DFT results

| Crystal | Symmetry | Case | Functional | Remark | Result |
|---|---|---|---|---|---|
| W2MnB6 | No. 63 | - | PBE | - | maximum local magnetic moment 0.58 μ_B; magnetisation μ_0M 0.08 T; modulus of the electron spin polarization P(E_F) 14 %; magnetic energy difference ΔE = E_other − E_FM (lowest-energy other order) 4 meV per magnetic atom |
| ZrPd2 | No. 139 | - | r²SCAN | - | mass density 9.80 g cm⁻³; energy relative to competing phases 12 meV atom⁻¹; atomization energy per atom 5.42 eV atom⁻¹; DOS at E_F 0.58 per eV per atom |
| Al3SbSe4 | No. 12 | - | r2SCAN+rVV10 | - | cell volume per atom 27.9 Å³ per atom |
| Fe2OCl4 | No. 8 | - | r2SCAN+U+rVV10 | - | mass density 2.86 g cm⁻³; energy relative to competing phases 112 meV atom⁻¹ |
| SrMn2AsF3 | No. 119 | - | r²SCAN | - | calculated bandgap energy 0.62 eV |
| IrTe2Cl | No. 29 | start: r²SCAN | GW (G₀W₀@r2SCAN) | - | calculated bandgap energy 1.87 eV |
| La3PbB | No. 221 | - | r²SCAN | - | mass density 6.89 g cm⁻³; atomization energy per atom 4.59 eV atom⁻¹; DOS at E_F 0.34 per eV per atom |
| ZrNbCo2Sn2 | No. 115 | - | PBEsol | the magnetic order is undecided | magnetic moment per atom 0.08 μ_B/atom |